Computed values

DFT-r2SCAN gives Ni on Y's site in cubic Y2O3 in Ia-3 (on the Y site with 6 O neighbours at a mean 2.28 Å, net spin 1 μB at charge -2 and 0 μB at charge -3, in a metastable form at charge -3) (remark: it has rearranged away from the named sites; a lower electronic state was found; the host also self-traps holes; such values missed their lab check) a FWHM at 0 K of the luminescence from hole capture by a centre of charge -3 of 0.44 eV.

DFT-r2SCAN gives Feᵢ diffusion in MgO (magnesium oxide) (path: the lowest for long-range travel, charge 0) (remark: a rival form or path lies close; the supercell may bias an open shell's anisotropy; a doubtful electronic state; not checked against measurements) a migration barrier at a hydrostatic volumetric strain of -1.5% of 0.066 eV, a migration barrier at a hydrostatic volumetric strain of +1.5% of 0.099 eV, an activation energy for migration in the most favorable orientation, (001) biaxial strain of -2% of 0.150 eV and a migration energy at -1% strain under uniaxial stress along [110], most favorable orientation of 0.093 eV.

RPBE//r2SCAN+rVV10 predicts that the etch step (*Si)2(*SiF)SiF + F(g) → (*Si)2SiF2 + *SiF• (F• breaking the Si-Si dimer bond; biaxially strained by -2%) on Si(100)(2×1) with two F atoms per dimer (one on each Si) (1.14 nm² cell) (remark: not checked against measurements) has an energy of reaction (infinitely separated reactants to product) of -3.50 eV.

rev-vdW-DF2 predicts that the reaction Ru(CH2CHCHCH2)(PhEt)* → Ru(cyclo[C(CHCH3)CHCHCHCHCH])(CH2CHCHCH2)* + H* on Ru(0001) precovered with 1.3 PhEt per nm² (1.59 nm² cell, PhEt: ethylbenzene) (remark: this method missed its lab check on clean surfaces' barriers; an adsorbate's ring lies on the surface, and has nearly left its metal) has a barrier height from the adsorbed reactant to the transition state of 0.43 eV.

rev-vdW-DF2 gives O in a subsurface interstitial site of stepped Rh(211) (the most weakly bound atom of an adsorbed layer of 9.9 O atoms/nm² (7 per cell), with the others left on the surface, most stable site 2.15 to 4.3 Å deep) (remark: this method missed its lab check on pure metals) an energy relative to adsorbed O of 2.01 eV.

rev-vdW-DF2 gives the CH₂NH₂* fragmentation step giving CH₂* + NH₂* on a Ti₅Si₃(0001) slab with an Si/Ti mixed termination (remark: not checked against measurements; the program warned about an electronic state) a reaction energy E_rxn, non-interacting separate adsorbates of -0.80 eV.

G0W0@ωB97X-D3(BJ)//ωB97X-D3(BJ) gives gaseous Sn(NEtMe)3 (name: tris(ethylmethylamido)tin) (remark: not checked against measurements) a vertical ionization energy from occupied level 25 (counted from the HOMO, degenerate levels as one) of 23.7 eV and a vertical ionization energy from occupied level 26 (counted from the HOMO, degenerate levels as one) of 27.0 eV.

PBEsol on r2SCAN geometries predicts that Bi migration by the vacancy mechanism in Ru2Al3 in I4/mmm (on Al's site, paired with a vacancy of Al, rich limits set by the pure elements or spontaneous vacancies, ignoring other compounds) (remark: the same calculation in r2SCAN missed its lab check; an upper bound; diffusion in real samples may be far faster) has an Ea for diffusion, equilibrium cv, Ru-rich of 2.98 eV and an Ea for diffusion, equilibrium cv, Al-rich of 4.10 eV.

r2SCAN on HSE06 geometries gives a C–Ca defect pair (CN–CaAl) in AlN (aluminum nitride) (charge +1, spin 1/2, about Cs symmetry, nucleus: N with 4 Al at 1.87 to 1.90 Å, 5.18 Å from the atom with the most spin) (remark: this charge is never the stable one) a ¹⁴N quadrupole coupling constant e²qQ/h of 0.38 MHz and a Voronoi spin population of the atom of -0.052 electrons.

transition-state theory on rev-vdW-DF2//r2SCAN+rVV10 gives the reaction C3H7* → H* + C3H6(g) (β-hydride elimination; the group's β H atom goes to the Ge atom that bore the alkyl) at the two atoms of one dimer (Ge-C3H7 and Ge-H) on otherwise H-covered Ge(001)-2×1 (2.56 nm² cell) (remark: not checked against measurements) a log10 k (k in s⁻¹) at 300 °C of -10.6, a log10 k (k in s⁻¹) at 400 °C of -7.0 and a log10 k (k in s⁻¹) at 500 °C of -4.3.

PBEsol ΔSCF on r2SCAN+rVV10 geometries predicts that a C atom (in C2H6N; bonded to 3 H and N; C-N 1.40 Å) of reacted SiH(NMe2)3 (split into C4H12N2Si (on Ga and O), H (on Ga) and C2H6N (on Ga)) on bare (010)-oriented β-Ga₂O₃ surface (coverage 0.73 per nm²) (remark: its lab check passed, but had no case like this; the surface is metastable, as it has a lower form; other products may be lower) has a binding energy Eb of the carbon 1s level with respect to the vacuum level of the surface without adsorbates (calibrated to one measured line) of 291.21 eV.

DFT-r2SCAN gives an La atom inserted into amorphous ZrB₂ (relaxed from the largest voids, mean over sites) (remark: a learned potential made the glass) a Bader charge of La at rest of 0.93 e, an atoms-in-molecules (AIM) volume of La at its stable site of 20.2 Å³, a μ(La) at the equilibrium site of 0 μ_B and a distance from La to its nearest neighbor at rest of 2.56 Å.